First-principles data

With HSE, we obtain for Ca2Pt2In [C2/c] a DOS within ~0.4 eV of EF of 0.297 states/eV per atom. Calculations on N substituting for O in Ba4In2O [P21/m] (1 in 4) with HSE yield a DOS within ~0.4 eV of EF of 0.610 states/eV per atom. With GGA-PBEsol, we obtain for Ag2CuSc3Se6 [P-31m] (remark: doubtful: the gap is so narrow that the bands may be inverted) a CBM effective mass of 0.35 mₑ. With PET-MAD-S 1.6 (machine-learned potential), we obtain for V3Mo2 [R-3m] (remark: without LO-TO splitting) a highest-frequency Γ mode without LO–TO splitting of 245 cm⁻¹. With PET-OMAD-S (machine-learned potential), we obtain for the (100) surface plane of Ag2BaGaGe [P4/nmm] (4.5 Å film) a surface energy σ of 0.7 J/m2. Calculations on a neutral Al self-interstitial (Al_i) in AlNTi2 [R3m] (28-atom cell) with optB88-vdW (remark: doubtful: the cell, or its vacuum, may be too small for this result) yield a DOS within ~0.4 eV of EF of 0.407 states/eV per atom. Calculations on a neutral Gd-on-Sr antisite in Sr2GdRuO6 [P21/c] (40-atom cell, from the pure elements) with r²SCAN (remark: not the ground state; doubtful: it includes the strain energy of another functional's geometry) yield an E_form of -1.4 eV. Calculations on the (010) surface plane of AlRu3Sc2 [Cmmm] (13.1 Å film) with r²SCAN+SOC yield a DOS within ~0.2 eV of EF of 0.865 states/eV per atom. Calculations on HgMgTe4Zn2 [P3m1] with r²SCAN yield a hole effective mass (harmonic mean over directions) of 0.245 mₑ. Calculations on the (100) surface plane of PbSe2 (lead diselenide) [I4/mcm] (9.6 Å film) with HISS+SOC yield a theoretical band gap Eg of 0.2 eV. With HISS, we obtain for the (110) surface plane of AlGaInP3 [Cmc21] (7.7 Å film) a theoretical band gap Eg of 2.8 eV. With GGA-PBEsol, we obtain for Al2AsSb [P3m1] a hole effective mass (harmonic mean over directions) of 0.242 mₑ, an isotropic shear modulus μ (Hill approximation) of 31.89 GPa, a VRH Young's modulus of 81.46 GPa, a C11 of 107.2 GPa and a C12 of 41.05 GPa. With r²SCAN, we obtain for a neutral Co-site vacancy (V_Co) (site 3 of 3) in AlCo5MoTa [Amm2] (32-atom cell, from the pure elements) an E_form of 0.8 eV. With optPBE-vdW, we obtain for a neutral Ba-site vacancy (v_Ba) (10-fold site) in Ba3O5V [I4/mcm] (36-atom cell) a net spin magnetisation per cell of 1.995 μB and a max. atomic spin moment ms of 0.801 μB. With r²SCAN, we obtain for AgGe2In3Y3 [P31m] a lattice parameter a of 7.426 angstrom and a cell parameter along the c axis of 4.311 angstrom. With LDA, we obtain for Cu3S2Sc3Se4 [Cm] (remark: doubtful) a CBM effective mass of 0.71 mₑ. Calculations on the (100) surface of K3F2Br [Immm] (6.4 Å film) with SevenNet-0 (machine-learned potential) yield a surface energy σ of 0.3 J/m2. With LDA, we obtain for the (001) surface plane of MnO5Se2 [C2/c] (5.1 Å film) a max. atomic spin moment ms of 4.777 μB. Calculations on the (001) surface plane of B2NbNi [Pnma] (4.1 Å film) with r²SCAN yield a WF of 4.8 eV. When bulk La2Se3 (I-43d) is measured, the band gap is 2.3 eV. With MS0, we obtain for the (0001) surface plane of La2Se3 (dilanthanum triselenide) [R-3c] (13.0 Å film) a theoretical band gap Eg of 2.5 eV. Calculations on a 2D sheet of S4Se6Sn3Ti2 [Cm] (2 layers) with rev-vdW-DF2 (remark: doubtful) yield an IP of 6.0 eV. With TM, we obtain for MoPtTi3 [Cmcm] (remark: doubtful: it includes the strain energy of another functional's geometry) a formation energy of -0.5 eV atom⁻¹. Calculations on the (010) surface plane of CdPb3SnTe5 [Cm] (6.7 Å film) with r²SCAN yield a CBM depth below vacuum of 4.2 eV. Calculations on Na2TlPO4 [I-42m] with GGA-PBEsol yield a theoretical band gap Eg of 3.5 eV. Calculations on MoWNi4Si6 [Pm] with BLYP yield a DOS within ~0.4 eV of EF of 0.301 states/eV per atom and a ΔH_mix relative to MoNi2Si3 (Pmc21) and WNi2Si3 (Pmc21) of -0.133 meV atom⁻¹. Calculations on the (110) surface plane of PbS2SeSn2 [Cmc21] (5.7 Å film) with r²SCAN yield a CBM depth below vacuum of 3.1 eV. Calculations on a neutral Ti vacancy in TaTi4C5 [I4/m] (30-atom cell, from the pure elements) with r²SCAN+rVV10 yield an E_form of 8.4 eV. Calculations on the (11-20) surface plane of CoNi [P-6m2] (7.3 Å film) with BEEF-vdW yield a theoretical band gap Eg of 0.0 eV. Calculations on a neutral Ca-site vacancy (V_Ca) in Ca3SiO5 (C3S) [P63mc] (36-atom cell) with TM yield a max. atomic spin moment ms of 0.488 μB. Calculations on Ge substituting for N (site 2 of 2) in Mg3N2 [Ia-3] (1 in 16) with GGA-PBEsol yield a net spin magnetisation per cell of 1 μB and a max. atomic spin moment ms of 0.234 μB. Calculations on a 2D sheet of Br2S2Zr [C2/m] (1 layer) with r²SCAN+D3(BJ)-ATM yield an IP of 6.4 eV. With SCAN+rVV10, we obtain for Hf3NiSi3 [C2/m] a DOS within ~0.4 eV of EF of 0.414 states/eV per atom.